First-principles data

crystal & symmetry & case & theory & remark & result & experimental value \\
\hline
Rb3GdF6 & P21/c & - & DFT-PBE & - & ρ 3.93 g/cm³; signed distance to the hull of all other phases (positive above) -42 meV atom⁻¹; cohesive energy of the solid 4.57 eV per atom & - \\
K₃(CO₃)F & R3̄c & - & hybrid DFT (HSE06) & - & calculated electronic band gap 5.87 eV & - \\
B$_4$Co$_4$Gd & P4$_2$/n & - & DFT (r2SCAN) & - & shear modulus G 123 GPa; E 312 GPa & - \\
VAs$_2$ (vanadium diarsenide) & C2/m & - & the RPA on formation and cohesion (on PBEsol's orbitals) & from grey As & ΔE$_f$^RPA -0.47 eV per atom & - \\
α-platinum dioxide & P$\bar{3}$m1 & - & r²SCAN+rVV10 & - & formation energy per atom -0.60 eV per atom & PtO2 (phase not stated): formation enthalpy -134 kJ/mol (298 K) \\
FeO$_2$H (iron oxyhydroxide) & Pnnm & - & DFT-PBE & - & largest atomic magnetic moment 3.51 μ_B; saturation magnetisation μ_0M_s 0.00 T; abs((N_↑ − N_↓)/(N_↑ + N_↓)) at E$_F$ 0.0 %; magnetic energy difference ΔE = E$_{other}$ − E$_{FM}$ (lowest-energy other order) -60 meV per magnetic atom & FeO2H (α (goethite), Pnma): ordered moment 4 μB (for Fe); FeO2H (goethite, Pnma): saturation magnetisation 0.0025 T (weak moment from uncompensated spins at vacancies) \\
Os$_2$Si$_3$ (osmium sesquisilicide) & P$\bar{3}$m1 & - & DFT (r2SCAN) & - & ρ 10.74 g/cm³; cohesive energy of the solid 6.22 eV per atom; density of states at the Fermi level 0.329 per eV per atom & Os2Si3 (orthorhombic, Pbcn): density 11.15 g/cm³ (X-ray density) \\
CaLa$_3$Mn$_4$O$_{12}$ & Pm & - & DFT (r2SCAN) & - & ρ 6.23 g/cm³; signed distance to the hull of all other phases (positive above) -9 meV atom⁻¹; cohesive energy of the solid 5.98 eV per atom; density of states at the Fermi level 0.09 per eV per atom & - \\
AlBa$_2$ScTe$_5$ & Cmc2$_1$ & start: r²SCAN & G0W0@r²SCAN & - & min. E$_g$^dir (G0W0, r2SCAN start) 2.37 eV; difference between the direct and fundamental band gaps (G0W0 from r2SCAN) 0.15 eV & - \\
Fe$_2$GaMo & Fm$\bar{3}$m & - & DFT (r2SCAN) & - & largest atomic magnetic moment 2.43 μ_B; saturation magnetisation μ_0M_s 0.00 T; abs((N_↑ − N_↓)/(N_↑ + N_↓)) at E$_F$ 0.0 %; magnetic energy difference ΔE = E$_{other}$ − E$_{FM}$ (lowest-energy other order) -281 meV per magnetic atom & - \\
SrSO$_3$ (strontium sulfite) & P2$_1$/m & - & DFT-PBE & - & magnetic moment per atom 0.00 Bohr magnetons per atom & - \\
Be$_3$Fe$_2$Zn & P6$_3$/mmc & - & DFT-PBE & - & largest atomic magnetic moment 2.15 μ_B; saturation magnetisation μ_0M_s 0.79 T; abs((N_↑ − N_↓)/(N_↑ + N_↓)) at E$_F$ 15 %; magnetic energy difference ΔE = E$_{other}$ − E$_{FM}$ (lowest-energy other order) 102 meV per magnetic atom & - \\
Hg$_3$Sm & Pm$\bar{3}$m & - & a learned potential, which relaxed it where DFT didn't & - & relaxed volume (MLIP only) 23.84 Å³/atom; formation energy ΔE$_f$ predicted by a machine-learned interatomic potential (MLIP) for its own relaxed structure -0.465 eV per atom; ML-predicted energy above hull at the ML-relaxed geometry 60 meV atom⁻¹ & - \\
BiLa$_2$Ni & Pnma & - & r²SCAN+rVV10 & - & calculated electronic band gap 0.00 eV & - \\
F$_6$HfHg & R$\bar{3}$ & - & r²SCAN+U & - & ρ 6.29 g/cm³; signed distance to the hull of all other phases (positive above) 44 meV atom⁻¹ & - \\
AsBO$_3$ & Pbcm & - & DFT (r2SCAN) & - & formation energy per atom -1.85 eV per atom & - \\
GdOsRe & Cmcm & - & DFT (r2SCAN) & - & ρ 16.03 g/cm³; signed distance to the hull of all other phases (positive above) -34 meV atom⁻¹; cohesive energy of the solid 6.78 eV per atom; density of states at the Fermi level 0.71 per eV per atom & - \\
Lu3TaNb2O12 & P1 & no spin & r²SCAN+rVV10 & - & formation energy per atom -3.44 eV per atom & - \\
Li4Fe3F12 & P312 & - & r²SCAN+U & the magnetic order is undecided & largest atomic magnetic moment 4.08 μ_B; saturation magnetisation μ_0M_s 0.00 T; magnetic energy difference ΔE = E$_{other}$ − E$_{FM}$ (lowest-energy other order) -32 meV per magnetic atom & - \\
AlC$_3$Y$_3$ & Pmma & - & r²SCAN+D3 & - & ρ 4.41 g/cm³; signed distance to the hull of all other phases (positive above) -6 meV atom⁻¹; density of states at the Fermi level 0.289 per eV per atom & - \\
K$_3$AlH$_6$ (potassium hexahydridoaluminate) & P2$_1$/c & - & AFQMC on cohesion (against r²SCAN) & - & AFQMC correction to the cohesive energy 0.00 eV per atom & - \\
As$_4$Cs$_2$Pt$_3$ & Fmmm & - & DFT (r2SCAN) & - & V/N 31.9 Å³/atom & - \\
SrGe3As2O12 & P-3 & - & hybrid DFT (HSE06) & - & magnetic moment per atom 0.00 Bohr magnetons per atom & - \\
Hf3Fe4Si4 & Immm & - & DFT-PBE & - & K$_0$ 162 GPa & - \\